Computed values

[r2SCAN+rVV10] alpha-cristobalite SiO₂ (101) surface, single silanol coverage 4.9 /nm², reaction O-SiMe3* + ZnEt2 → O-ZnEt* + SiMe3Et (inhibitor's displacement; following O-H* + SiMe3(NMe2) → O-SiMe3* + HNMe2; the grafted Si is bonded to one O of the surface), in-plane supercell area 1.63 nm²: ZPE contribution to the surface reaction barrier Ea, referenced to the adsorbed reactant = -0.03 eV, ZPE contribution to the saddle-point energy relative to the separated reactants = -0.03 eV, zero-point energy correction to the adsorption energy before reaction = 0.00 eV, ΔE_ZPE of the overall reaction, from separated reactants to separated products = 0.00 eV